Simulation summary

ωB97M-V//r²SCAN+rVV10 predicts that the reaction O-H* + Ni(dmap)2 → O-Ni(dmap)* + Hdmap (Ni(dmap)2 = bis(1-dimethylamino-2-propoxo)nickel) on SiOCH, modeled as methylated amorphous SiO2 with 2.8 Si-CH3 and 1.4 OH per nm² (A = 1.45 nm² per cell) (remark: not checked against measurements; one patch of a glass that a learned potential made; the slab may have a lower form) has a ΔE, separated reactants → adsorbed products of -1.47 eV, a net reaction energy with reactants and products at infinite separation of 0.02 eV and a by-product desorption energy of 1.49 eV.
HSE06-D3(BJ)//r²SCAN+rVV10 gives the reaction [C2H3O2]* + HfCp(OMe)3 → OMe* + [C2H3O2]Hf(C5H5)(OMe)2* (HfCp(OMe)3 = (cyclopentadienyl)trimethoxohafnium) at a full inhibitor layer of acetic acid (bound by AcOH + OH* → C2H3O2* + H2O; 6.7 per nm²), less one molecule per cell, on amorphous HfO2 with 6.7 OH per nm² (1.19 nm² cell) (remark: not checked against measurements; one patch of a glass that a learned potential made) a ΔE, separated reactants → adsorbed products of -1.24 eV.
optB88-vdW//r²SCAN+rVV10 gives the reaction hexyne → C6H9* + H* (by C-H scission, on the surface's metal atoms; hexyne = 3-hexyne) on bare cubic TaN(100), distorted (1.54 nm² cell) (remark: not checked against measurements; a structure isn't fully relaxed; its electronic state is in doubt; the ideal slab's distortion is peculiar to this cell) a ΔE, separated reactants → adsorbed products of -2.68 eV.
optB88-vdW//r²SCAN+rVV10 gives the reaction [C2H6N]* + Ru(acac)2(CO)2 → [C2H6N]Ru(acac)2(CO)* + CO (Ru(acac)2(CO)2 = bis(acetylacetonato)dicarbonylruthenium) at a full inhibitor layer of bis(dimethylamino)dimethylsilane (bound by SiMe2(NMe2)2 → SiC4H12N* + C2H6N*; 1.1 per nm²) on bare TiN(100) (1.78 nm² cell) (remark: not checked against measurements) a net reaction energy with reactants and products at infinite separation of 1.16 eV.